Simulation summary

At the PET-MAD-S 1.6 (machine-learned potential) level, YSc2Hf3N6 (C2/m) shows a Hill-averaged shear modulus GH of 158.8 GPa, an E_Hill of 383.6 GPa, a Poisson's ratio (Voigt–Reuss–Hill average) of 0.208, a longitudinal sound speed in the polycrystalline material of 6.843 km s⁻¹, a transverse elastic wave velocity in the polycrystal of 4.156 km s⁻¹ and a θD^el of 596.9 K.
According to GGA-PBEsol, Zn₂Hg₃STe₄ (Cm) has a volume of 30.1 Å3/atom.
According to HSE06+D3(BJ), an atomically thin sheet of ZrTi₂Sn₂Se₁₀ (C2/m) (layer count 2) has an ionization potential of 6.06 eV.
At the r²SCAN level, Bi2Ge2O7 (C2/m) shows an electron effective mass of 0.51 m0.
At the r²SCAN level, a neutral Cr vacancy in Ba3ZrCr2O9 (P-3m1) (30-atom cell) shows an electronic DOS in a window of about ±0.4 eV centered on the Fermi energy of 0.309 states/eV per atom, a DOS spin polarization near EF of 64.12 %, a total spin moment ms of the cell of 2 Bohr magnetons and a largest on-site spin moment of 1.208 Bohr magnetons.
At the MACE-MPA-0 (machine-learned potential) level, Si substituting for Ga (site 3 of 3) in InGa₅As₆ (P-4m2) (1 out of 20) shows a ΔE_sub of 0.95 eV.
At the DFT-LDA level, Hg₄Zn₃Cd₃S₆Te₄ (Cm) (remark: doubtful: it includes the strain energy of another functional's geometry) shows an energy relative to the composition-weighted average of Hg₂Cd₃S₃Te₂ and Hg₂Zn₃S₃Te₂ in their R3m forms of 0.538 meV per atom.
According to r²SCAN, Ta₂Co₃Si (P6₃/mmc) has a cell parameter a of 4.803 Å and a length of lattice vector c of 7.501 Å.
According to GGA-PBEsol, Co substituting for Fe (site 4 of 5) in Fe7Pt3Ni2 (P2/m) (1 in 14) has a ΔE_sub of 0.06 eV.
According to BLYP, a neutral La vacancy (next to 5 P and 1 Sb) in La5P4Sb (C2/m) (30-atom cell) has an electronic DOS in a window of about ±0.4 eV centered on the Fermi energy of 0.496 states/eV per atom.
At the r²SCAN level, Pt₁₂HfIn₇ (P3m1) (intermediate defect pair) shows a minimum Hf–Hf separation of 4.173 Å.
At the r²SCAN level, vanadium substituting for Zr in monoclinic zirconia (1 out of 8) (remark: doubtful: differences from other cells or methods may come from unequal k-meshes, smearings or other settings) shows a largest on-site spin moment of 0.816 Bohr magnetons.